Computed values

Task: estimate the r2SCAN ΔSCF on r2SCAN+rVV10 geometries result for a surface Ti atom (bonded to 7 Si, and to Cl of the adsorbate; 0.1 Å above the adsorbate-free surface's top heavy atom) beside reacted AlMeCl2 (inserted into a surface bond) on TiSi2(001) (Strukturbericht C54, clean surface) (adsorbate coverage of 0.64 per nm²) (remark: its lab check passed, but had no case like this; the thin slab distorts; the surface is metastable, as it has a lower form; its calibration, in a metal, may not carry over; other products may be lower).
Answer: Ti 2p3/2 core-level binding energy relative to E_F (calibrated against one experimental peak) 454.03 eV

Task: estimate the r2SCAN+rVV10 result for the reaction N-SiH(NMe2)2* + N → N-Si(NMe2)2* + NH (hydrogen abstraction by a radical; following N-H* + SiH(NMe2)3 → N-SiH(NMe2)2* + HNMe2; the grafted Si is bonded to one NH of the surface) on β-Si3N4(0001) terminated with 6.0 NH2 and 6.0 NH groups per nm² (simulation box cross-sectional area: 1.50 nm2).
Answer: zero-point vibrational energy (ZPVE) correction to the barrier from the adsorbed state -0.12 eV, ZPE(TS) − ZPE(separated reactants) -0.11 eV and zero-point contribution to the reaction energy, with reactants and products each at infinite separation -0.05 eV

Q: What does detailed balance with unit sticking on optB88-vdW//rev-vdW-DF2 give for AlClF2 adsorbed on the Al/Ru-terminated RuAl(110) surface (remark: the same calculation in rev-vdW-DF2 missed its lab check on binding energies; some starts fell apart, so it may be short-lived)?
A: The desorption rate constant at 200 °C, log10(k/s⁻¹) is -4.0, the desorption rate constant at 300 °C, log10(k/s⁻¹) is -0.4 and the desorption rate constant at 400 °C, log10(k/s⁻¹) is 2.1.

Q: What does DFT-HSE06 give for the magnesium-hafnium pair (Mg_Si–Hf_Si) in alpha-quartz SiO2 (charge -1, spin 1/2, about C1 symmetry, nucleus: O with 1 Hf at 2.01 Å and 1 Mg at 2.03 Å, with the most spin) (remark: HSE06, which gave the structure, may spread the hole too far)?
A: The ¹⁷O isotropic hyperfine coupling constant is -43.1 MHz, the electron–nuclear dipolar coupling constant T for ¹⁷O (A∥ = A_iso + 2T) is -116 MHz, the oxygen-17 quadrupole coupling constant (QCC) is -14.3 MHz, the quadrupole asymmetry parameter is 0.05, the integrated spin magnetization in the atom's Voronoi volume is 0.794 electrons and the site-projected net spin of s character (PAW sphere) is 0.011 electrons.

Q: What does r2SCAN+rVV10//rev-vdW-DF2 give for the reaction Ni(CH2CHCH2)(Cp)* → Ni(Cp)* + CH2CHCH2* on Ni/Si-terminated NiSi(111) precovered with 2.6 H per nm² (slab area 1.16 × 10⁻¹⁴ cm² per cell) (remark: the same calculation in rev-vdW-DF2 missed its lab check on clean surfaces' barriers; the barrier may be too high, as the path starts above the reactants' lowest state; the layer rearranges into a higher form than its reference, and a lower one may exist)?
A: The transition-state energy relative to the gas-phase reactant is -0.52 eV and the E_TS(covered) − E_TS(clean), both relative to the gas phase is 1.14 eV.

Q: What does rev-vdW-DF2 give for inward diffusion of F at the Co/Si-terminated CoSi2(110) surface (the most weakly bound atom of an adsorbed layer of 9.9 F atoms/nm² (8 per cell), with the others left on the surface, from its most stable site up to 2.15 Å deep to that 2.15 to 4.3 Å deep) (remark: not checked against measurements; the shallow and deep sites lie at nearly one depth; the layer reconstructs the surface, and other reconstructions may be lower)?
A: The zero-point-exclusive overall barrier height is 0.54 eV, the shift in activation energy due to zero-point vibrations is -0.01 eV and the ν_0(300 °C) is 4.3e+12 s⁻¹.

Task: estimate the DFT-r2SCAN result for an O atom (bonded to 2 Ga and 1 Zn; to 3 Ga without the defect; 3.48 Å from the defect) at an O vacancy (charge 0; the missing O was bonded to 3 Ga and 1 Zn; nearest metals Ga at 1.4 Å, Ga at 1.8 Å, Zn at 2.6 Å, Ga at 2.8 Å and Ga at 3.5 Å) in amorphous Ga-Zn oxide (Ga:Zn = 5:1) (remark: not checked against measurements; a learned potential made the glass; includes a lasting rearrangement of the glass; with the core hole its sign may differ).
Answer: O 1s binding energy shift without final-state effects, relative to the O average in the defect-free film -0.32 eV and initial-state contribution to the O 1s binding energy shift, referenced to the same atom with no defect present -0.11 eV

Q: What does r2SCAN+rVV10 give for the reaction CH3* + H* → CH4(g) (recombinative desorption) at facing atoms of two dimer rows (Si-CH3 and Ge-H) on otherwise clean Si(001)-2×1 (2.36 nm² cell) (remark: this method missed its lab check on barriers; a bare dimer is flat rather than buckled in some state; a spin crossing wasn't calculated; a structure isn't fully relaxed)?
A: The reverse barrier height measured from the adsorbed product state is 0.98 eV.

Q: What does DFT-HSE06 give for hydrogen interstitial (H_i) in amorphous In-W oxide with In:W = 14:1 (mean over 12 sites with 2 neighbouring In, E_F at the conduction-band minimum, referenced to ½H2) (remark: a learned potential made the glass; not checked against measurements; single trapped electrons weren't searched, and may be lower in hybrids)?
A: The defect formation energy for q = -1, with only the hydride counted at q = -1 is 1.28 eV.

Task: estimate the HSE06 on r2SCAN geometries result for an O atom (bonded to 4 In; 2.74 Å from the defect) at interstitial H (charge -1; as H on metal; nearest metals In at 1.9 Å, In at 2.7 Å, In at 2.9 Å, In at 3.1 Å and In at 3.2 Å) in amorphous In2O3 (remark: such values missed their lab check; a learned potential made the glass; usually not the lowest form at this charge).
Answer: ¹⁷O quadrupolar coupling constant C_Q -3.47 MHz

Q: What does HISS give for a regular Si-Si bond with added O near the interface of Si4O5N2 on Si(001) (0.1 Å into the amorphous Si4O5N2 from interface 2) (remark: one site in one model; shallow levels aren't counted; the defect moves or rebonds away from this site)?
A: The equilibrium charge state for any Fermi level position in the Si gap is 0.00 e.

Q: What does HSE06+rVV10 on r2SCAN+rVV10 geometries give for single Ta atom on suspended pristine single-layer h-BN, 4% biaxial tension applied (landing site, 72 atoms in the sheet supercell)?
A: The HOMO energy relative to the vacuum level on the atom's side is -4.40 eV and the lowest unoccupied molecular orbital (LUMO) energy with respect to the vacuum on the atom's side of the sheet is -2.46 eV.

Task: estimate the r2SCAN+rVV10 result for the etch step (*Si)(*SiH)2Si• + BCl3(g) → (*Si)(*SiH)2SiCl + BCl2(g) (the dangling bond taking Cl from BCl3) on Si(110) surface with each topmost Si atom bonded to one H atom (simulation box with 1.25 nm² in-plane area).
Answer: product Si-Cl bond length (new bond) 2.09 Å

Q: What does DFT-HSE06 give for interstitial O near the interface of amorphous Al2O3 on amorphous In3GaZn2O8 (1.3 Å into the amorphous Al2O3 from interface 1, bonded to 2 O at charge +2, bonded to 3 Al at charge -2) (remark: one site in one model; shallow levels aren't counted; includes a wider rearrangement of the stack; the defect moves or rebonds away from this site; its depth differs with its charge)?
A: The stable charge state at the a-In3GaZn2O8 VBM is 1 e and the charge state of lowest formation energy at the conduction band minimum of amorphous In3GaZn2O8 is -2 e.

Task: estimate the ωB97M-V//ωB97X-D3(BJ) result for the gas-phase ion-pair formation e⁻ + AsMe2(OtBu) → AsMe(OtBu)⁺ + CH3⁻ + e⁻ (remark: not checked against measurements).
Answer: thermochemical onset at 0 K 9.61 eV

Task: estimate the DD-PBE0 on HSE06 geometries result for niobium at the zirconium position (Nb_Zr) in m-ZrO2 (charge -1, spin 1, about C1 symmetry, nucleus: Zr with 7 O at 2.05 to 2.29 Å, 3.43 Å from the atom with the most spin) (remark: hardly checked against measurements for such a metal; the isotropic part lacks core polarization).
Answer: Zr-91 spin-dipolar hyperfine constant A_dip (A∥ = A_iso + 2A_dip) 0.17 MHz

Task: estimate the r2SCAN on r2SCAN+rVV10 geometries result for a C atom (in C5H7O2; bonded to O and 2 C; one of 2 alike) of reacted acetylacetone (enol) (split into C5H7O2 (on Hf) and H (on O)) on hydroxylated m-HfO2(-111) termination (per nm²: 2.3 terminal OH, 2.3 μ-OH, 2.3 H2O) (adsorbate coverage of 0.76 per nm²) (remark: other products may be lower).
Answer: ground-state q_Bader(C) 0.82 e, C Bader charge (core-hole state, incl. hole charge) -0.34 e, screening electrons gained by the adsorbate with the core hole (Bader count, which overstates charge transfer) 0.16 and range (max − min) of C 1s shifts over like atoms in the initial-state approximation 0.07 eV

Q: What does PBEsol on rescaled r2SCAN geometries give for a free-standing 1.7 nm diameter [100] nanowire of TaP [I41md] (48 atoms per repeat, as Ta24P24, 300 K, current along the wire) (remark: not checked against measurements; another spin state competes)?
A: The ballistic conductance at E − E_F = -0.2 eV is 5.33 G₀, the ballistic conductance at E − E_F = -0.1 eV is 5.15 G₀, the ballistic conductance at E − E_F = +0.1 eV is 7.25 G₀ and the ballistic conductance at E − E_F = +0.2 eV is 6.92 G₀.

Q: What does ωB97X-D3(BJ) give for the TS for the homogeneous vapor-phase exchange of ligands that converts Co(CH2CHCH2)(CO)3 and Al(C2H5)3 into Co(C2H5)(CO)3 and Al(CH2CHCH2)(C2H5)2 (singlet PES, step 2/2)?
A: The Co-C bond length (bond that breaks during the reaction) is 2.04 Å, the Mayer bond order of the Co–C bond broken in the reaction is 0.91, the Al-C bond length (bond that breaks during the reaction) is 2.13 Å, the Mayer bond order of the Al–C bond broken in the reaction is 0.61, the Co–C distance (bond formed in the reaction) is 2.23 Å and the Mayer bond order of the new Co–C bond made by the reaction is 0.42.

Q: What does B3LYP-D4/C-PCM give for the first transition state in the aqueous cleavage of the Si-O bond of Si(OH)2F-OH by HF with HCl (3 further explicit waters, etchant at 1 mol/L, its parts already together, associative path; at this point: Si-F forms and H transfer)?
A: The silicon–oxygen separation along the bond to the leaving group is 1.657 Å, the magnitude of the imaginary frequency ν‡ is 210 cm⁻¹, the r(Si–F, forming) is 2.248 Å and the angle θ between the incipient bond and the bond to the leaving group (LG) is 81 degrees.

Task: estimate the HSE06 at r2SCAN's lattice result for the yttrium-silicon pair (Y_Ge–Si_Ge) in α-quartz GeO2 (charge -1, C1 symmetry, local vibrational mode: the 2nd highest of 7, in a phonon gap) (remark: its lab check passed, but had no case like this; the structure may be metastable in r2SCAN).
Answer: harmonic wavenumber ν̃ 696 cm⁻¹

Task: estimate the r2SCAN+rVV10 on rev-vdW-DF2 geometries result for an ordered monolayer of the phosphonic acid C4H11O3P (R-PO(OH)2 → RPO3H* + H*, R = butyl, H* on a surface anion) on bare MgO(100) (remark: this kind of calculation missed its lab check; at one density or more, protons moved, so the layer isn't quite the equation's product; at one density or more, the molecules pull a cation off the surface, and may etch it).
Answer: packing density with the lowest energy per molecule among 3.25, 3.79 and 4.55 4.55 molecules/nm²

Q: What does DFT-r2SCAN give for the complex of an interstitial O atom and a substitutional S_Ru defect in Ru [P6_3/mmc] (supercell of 96 sites, pair distance 4.13 Å, 1 shared host neighbour, O with 4 neighbouring Ru)?
A: The S off-site displacement is 0.49 Å.

Task: estimate the DFT-HSE06 result for gadolinium at the cadmium position (Gd_Cd) in zinc-blende CdS [F-43m] (remark: a further charge may be stable; this method missed its lab check).
Answer: maximum stable charge state 1 e and lowest stable net charge 0.00 e

Task: estimate the DD-PBE0 on HSE06 geometries result for Ge on La's site next to interstitial O in hexagonal La2O3 [P-3m1] (charge +2, spin 1/2, about C1 symmetry, nucleus: O with 4 La at 2.35 to 2.41 Å and 1 O at 2.57 Å, 2.57 Å from the atom with the most spin) (remark: the sign means little, as η is near 1).
Answer: oxygen-17 quadrupole coupling constant (QCC) -0.38 MHz

Q: What does HSE06 on r2SCAN geometries give for an In atom (neighbours O at 2.09, 2.16, 2.21, 2.24 and 2.25 Å; H at 1.97 Å; nearest metal In at 3.19 Å; 1.97 Å from the defect) at an O vacancy with one H 3.7 Å away (charge 0; as H on metal; the missing O was bonded to 2 In and 1 Ga; the metals nearest to the vacant site are In at 2.0 Å, Zn at 2.2 Å, Zn at 2.6 Å, Zn at 2.7 Å and Ga at 2.9 Å) in amorphous phase of InGaZnO4 (270 K/ps quench) (remark: a learned potential made the glass; it may ionize in a larger cell)?
A: The spin-up minus spin-down s-electron count in the atomic PAW sphere is 0.001 electrons, the p spin population ρ_p inside the atom's PAW sphere is 0.003 electrons and the d-projected spin population within the atomic PAW sphere is 0.002 electrons.

Task: estimate the result of a mean-field microkinetic model on optB88-vdW//rev-vdW-DF2 (worse than guessing on published processes) for thermal ALD of Ni on Ni(111) using Ni(CO)4 and O2 (doses: 10 Pa for 2 s then 100 Pa for 10 s, with 5 s purges) (remark: this model missed its lab check; the growth of metal is probably false, as such processes give oxides; the model has no sink for the precursor's carbon, so any that stays limits growth; no sign that the precursor is stable; saturation is unsure, as dense layers rebuild the surface).
Answer: T_max of the ALD window (temperature scan from 50 to 400 °C) 50 °C

Task: estimate the r2SCAN+rVV10//rev-vdW-DF2 result for the H-elimination step cyclo[CCHCHCHCHCH]* → cyclo[CCCHCHCHCH]* + H* on an Ir(100) slab (remark: the same calculation in rev-vdW-DF2 missed its lab check).
Answer: forward activation barrier from the adsorbed reactant 0.36 eV

Task: estimate the RPBE on rescaled rev-vdW-DF2 geometries result for one Sn atom filling a monovacancy 2.2 Å beneath the Ti(0001) surface (remark: the same calculation in rev-vdW-DF2 missed its lab check on pure metals; magnetic, but relaxed without spin; reference state: magnetic, but relaxed without spin).
Answer: E_seg (vs. equivalent site 4.5 Å deep, negative when this site is preferred) 0.37 eV

Task: estimate the DFT-r2SCAN result for β-Ga2O3 (space group C2/m) doped with 1.6×10²¹ cm⁻³ Ta (4.17% substitution on the Ga sublattice) (neutral dopant in a periodic supercell, site coordinated by 6 O, undoped r2SCAN lattice parameters, C_s site symmetry, without SOC) (remark: not checked against measurements).
Answer: VBM energy of the doped crystal relative to the pristine VBM, after alignment at the host cores -0.078 eV, Bloch spectral weight of the VB edge 94 %, Ta contribution to the valence band maximum 0.0 %, VBM exchange splitting ΔE_ex (minority − majority) 0.001 eV, CBM shift upon doping, with host-core alignment 0.012 eV and unfolded spectral weight of the conduction band minimum 90 %

Q: What does optB86b-vdW on r2SCAN geometries give for vacancy-mediated migration of cobalt in ZrC [Fm-3m] (substituting for Zr, as a complex with a vacant Zr site) (remark: the same calculation in r2SCAN missed its lab check; a lower path may be missing)?
A: The Q at fixed vacancy concentration is 1.93 eV.

Task: estimate the DFT-HSE06 result for interstitial Zn in orthorhombic Sb2Se3 [Pnma] (remark: a lower state may be missing; this method missed its lab check).
Answer: (2+/0) level relative to the valence band maximum 0.92 eV and (2+/0) level's depth below the conduction band minimum 0.52 eV